1. gas-phase dissociation SnCl2(thf)⁺ → SnCl(thf)⁺ + Cl, thf: tetrahydrofuran: ωB97M-V//ωB97X-D3(BJ) (remark: not checked against measurements) ΔE of dissociation at 0 K 1.49 eV
2. oxygen vacancy in amorphous mixed Ga–Zn oxide, metal ratio Ga:Zn = 2:1: DD-PBE0 (remark: a learned potential made the glass; not checked against measurements) sample-to-sample standard deviation of the +2/0 charge-state transition level, between the ground-state sites of each charge 0.22 eV